DFT (PBEsol) predicts that the (11-20) face of ilmenite-type nickel titanate (film thickness 5.0 Å) (remark: not the ground state) has an E_vac − E_VBM of 5.67 eV.